Computed values

r2SCAN run on La5Ir2Pt (Cmcm) finished: field gradient Vzz (Ir) = -8.55 ×10²¹ V/m², field gradient's asymmetry (Ir) = 0.33, quadrupole coupling size (Ir) = 169 MHz, highest NQR line (Ir) = 85.9 MHz, field gradient Vzz (Pt) = 7.13 ×10²¹ V/m², field gradient's asymmetry (Pt) = 0.58